{"compound": "BiCuOTe", "space_group": "P4/nmm", "system": "(102) surface", "method": "r2SCAN+rVV10", "work function [eV]": 4.06}
{"compound": "Fe4LuGe2(130) surface", "space_group": "Pnnm", "method": "r2SCAN", "work function [eV]": 4.22}
{"compound": "molybdenum mononitride (MoN)", "space_group": "P63/mmc", "system": "(10-11) face", "experiment": "MoN (phase not stated): work function = 5.33 eV (capacitor top electrode material)", "method": "r2SCAN", "work function [eV]": 4.55}
{"compound": "Zn3Ni4Fe(103) surface", "space_group": "P4/mmm", "method": "r2SCAN", "work function [eV]": 4.63}
{"compound": "GaFeMn(10-12) surface", "space_group": "P63/mmc", "method": "r2SCAN", "work function [eV]": 4.29}
{"compound": "Ti2GeC MAX phase", "space_group": "P63/mmc", "system": "(10-10) surface", "method": "r2SCAN", "work function [eV]": 4.05}
{"compound": "L12 hafnium trialuminide(221) surface", "method": "r2SCAN", "work function [eV]": 4.21}
{"compound": "CuHfSiAs(113) surface", "space_group": "P4/nmm", "method": "r2SCAN", "work function [eV]": 4.49}
{"compound": "NbMn2Ni9", "space_group": "P4/mmm", "system": "(113) surface", "method": "r2SCAN", "work function [eV]": 4.71}